Q: What does PBE+D3(BJ) give for As1 O5 V1 (P-1) (remark: doubtful)?
A: The hole effective mass mh* harmonically averaged over directions is 7.518 m₀.

Q: What does DFT-PBEsol give for a (100)-oriented O6 Sr2 Ti1 Zr1 surface (I4/m) (11.2 Å thick layer)?
A: The ionization potential (IP) is 6.18 eV.

Q: What does DFT-PBE give for zinc on the gold site (Zn(Au)) in Au1 Fe1 Pd6 (P4/mmm) (1 out of 4)?
A: The substitutional energy is -0.98 eV.

Q: What does PET-OMat-S (machine-learned potential) give for C3 Nb1 V3 W2 (R3)?
A: The G_VRH is 117.7 GPa, the E_VRH is 304.8 GPa, the largest normal-mode wavenumber at the simulation cell's Brillouin-zone center is 702.7 cm⁻¹, the mixing energy relative to NbVC and WVC in the P3m1 structure is -7.978 meV atom⁻¹, the Voigt-Reuss-Hill Poisson ratio ν_VRH is 0.295 and the polycrystalline P-wave velocity is 6.377 km s⁻¹.

Q: What does DFT-PBE give for a neutral interstitial fluorine atom (F(i)) in Hf3 Nb1 O8 (Pmm2) (24-atom simulation cell)?
A: The largest displacement magnitude among host-lattice atoms is 0.714 Å.

Q: What does DFT-PBEsol give for ordered CdS0.75Se0.25 (Cm)?
A: The cell volume per atom is 25.6 Å^3/atom.

Q: What does optB88-vdW give for a neutral aluminum vacancy defect (Vac(Al)) (next to 9 Al and 5 Ru) in Al3 Ru2 (I4/mmm) (25-atom simulation cell)?
A: The electronic density of states near the Fermi level (within about 0.4 eV) is 0.444 states/eV per atom.

Task: estimate the EAM (force field) result for a (0001)-oriented hcp Co surface (15.9 Å thick layer).
Answer: surface energy σ 2.31 J m-2
In experiments on Co (β (HCP), P63/mmc), the mean surface energy is 2.1 J/m².

Task: estimate the DFT (LDA) result for a (100)-oriented C1 Si1 Ti2 surface (Imm2) (5.9 Å thick layer).
Answer: calculated band gap 0.00 eV

Task: estimate the MACE-MPA-0 (machine-learned potential) result for Ni1 Si1 Ti1 (P4/nmm).
Answer: elastic stiffness c44 70.96 GPa

Task: estimate the BLYP result for an ultrathin sheet of Mo1 S3 Se3 W2 (remark: doubtful).
Answer: E_vac − E_CBM 4.34 eV

Task: estimate the PBE+D3(BJ) result for an ultrathin sheet of As2 Se3 (C2/m) (1-layer).
Answer: ionization potential (IP) 5.14 eV

Q: What does DFT-PBEsol give for Cl substituting for Te in PdTe2 (P-3m1) (under +0.8% of biaxial strain in the (0001) plane, 1 in 18)?
A: The substitutional energy is 0.10 eV.

Q: What does DFT-PBEsol give for As1 Cd1 P1 Ti1 (R3m)?
A: The length of lattice vector a is 4.206 Å and the length of lattice vector c is 18.95 Å.

Q: What does DFT-PBEsol give for a (11-20)-oriented Ge2 Pb1 Si1 surface (R3m) (8.3 Å thick layer) (remark: doubtful)?
A: The electronic density of states near the Fermi level (within about 0.2 eV) is 0.230 states/eV per atom.

Q: What does PBE+D3(BJ) give for a neutral oxygen self-interstitial (O(i)) in Mg2 O6 Si1 Sn1 (R3) (vs. pure elements, 40 atoms/cell) (remark: doubtful: it includes the strain energy of another functional's geometry)?
A: The ΔEf is 2.48 eV.

Task: estimate the DFT-PBEsol result for Ti2NbN3 (I4/mmm).
Answer: cell volume per atom 9.7 Å^3/atom

Q: What does DFT (LDA) give for silicon on the boron site (Si(B)) in a sheet of B1 N1 (dopant: Si, 11.1%)?
A: The E_vac − E_CBM is 3.31 eV.

Q: What does DFT-PBE give for an ultrathin sheet of Sb1 Sc1 Se1 Te2 (remark: doubtful)?
A: The ionization potential (IP) is 5.65 eV.

Task: estimate the SevenNet-0 (machine-learned potential) result for the (010) surface of TiCrO4 (Cmmm) (6.5 Å film).
Answer: surface energy σ 0.27 J m-2

Q: What does DFT-PBE give for In1 Ni1 Sb1 Zn1 (P3m1)?
A: The electronic density of states near the Fermi level (within about 0.2 eV) is 0.392 states/eV per atom and the Fermi-surface average of vF is 7.707 10⁵ m/s.

Q: What does PET-OMAD-S (machine-learned potential) give for a neutral interstitial carbon atom (C(i)) in Mo6 Ti1 (P-1) (28-atom supercell, Ti-rich conditions)?
A: The ΔEf is 0.71 eV.

Q: What does DFT (LDA) give for Ag2 In3 (P-3m1)?
A: The electronic density of states near the Fermi level (within about 0.2 eV) is 0.400 states/eV per atom.

Q: What does DFT (LDA) give for SnWO4 (I41md) (remark: doubtful: it includes the strain energy of another functional's geometry)?
A: The heat of formation is -2.06 eV atom⁻¹.
Measurements on SnWO4 (phase not stated) find a formation enthalpy of -1163 kJ/mol (298 K).